Calculated properties

Crystal  Symmetry  Theory  Bulk modulus [GPa]
MnNbO3  P-1  r2SCAN+U  163
GaRu4Hf3  Pmmm, #47  r2SCAN  212
Mg2As2O7·2H2O  P21/c  r2SCAN  60
CrSbO5  C2/c, #15  r2SCAN+U  68
C6H12CoN8O8  P-1, #2  r2SCAN+rVV10  21
Ta2VW  Fm-3m  r2SCAN  203
ZnZrHf2  P4mm, #99  r2SCAN  109
Y2CoNiB2N2  P-4m2  r2SCAN  201
NiEuSi2  Cmcm, #63  r2SCAN  104
bismuth scandium oxide  R3c, #161  r2SCAN  84
Cu3K2CsAs2  R-3m, #166  r2SCAN+rVV10  29
MnScSi  P-62m, #189  r2SCAN  97
cesium hexafluoroaurate(V)  R-3, #148  r2SCAN  15
LiSGaF (GaSrLiF6)  P-31c, #163  r2SCAN  63
Mg12Ca  I4/mmm, #139  r2SCAN  37
rubidium barium orthophosphate  Pnma, #62  r2SCAN  59